Calculated properties

| Formula | Space group | System | Functional | Result |
|---|---|---|---|---|
| marcasite-type CoSe2(120) surface | - | outermost layer half a layer of Co, subsurface 2 Se | r2SCAN | Co surface-atom displacement along the outward normal, referenced to the slab center -1.77 Å |
| ordered CuInSe0.5S1.5(110) surface | C2 | outermost layer S, subsurface In, from the bulk band edges | HSE06 | conduction band minimum below the vacuum level 4.80 eV |
| CaSb2 | P21/m | (001) surface, ending in Ca over Sb and, on the other side, ending in Sb over Sb | r2SCAN+rVV10 | mean specific surface energy 0.56 J/m^2; isotropic part of the mean tensile surface stress 1.5 N/m |
| SrGaH5(101) surface | Pnma | outermost layer half a layer of H, subsurface 2 H, GaH, half a layer of H and Ga, from the bulk band edges | HSE06 | conduction band minimum below the vacuum level 1.79 eV |